[PBEsol] ScPdP (scandium palladium phosphide) [No. 189]: lowest ω_opt(Γ) (< 0 if imaginary) = 93.39 cm-1
[EAM (force field)] L12-ordered Au3Cu, -4.5% uniaxial strain along [111], other dimensions held: lowest ω_opt(Γ) (< 0 if imaginary) = 90.71 cm-1
[sX-LDA] zinc blende BeS, +2% biaxial strain in the (110) plane, other dimensions held: lowest ω_opt(Γ) (< 0 if imaginary) = 550.6 cm-1
[r²SCAN] MnFe2Ga intermetallic [No. 225], on the lattice of MnFe2Si (remark: doubtful): lowest ω_opt(Γ) (< 0 if imaginary) = 205.7 cm-1
[PBEsol] Al2As3In2P [No. 156], +2.4% biaxial strain in the (10-10) plane: lowest ω_opt(Γ) (< 0 if imaginary) = 40.81 cm-1
[WC] CdAlAsS [R3m], on the lattice of CdGaAsS: lowest ω_opt(Γ) (< 0 if imaginary) = 54.68 cm-1
[vdW-DF3-opt2] LaPdP [P63/mmc]: lowest ω_opt(Γ) (< 0 if imaginary) = 62.73 cm-1
[HSE06+D3(BJ)] ordered Hf0.5Ti0.5Te2 [No. 10]: lowest ω_opt(Γ) (< 0 if imaginary) = 71.06 cm-1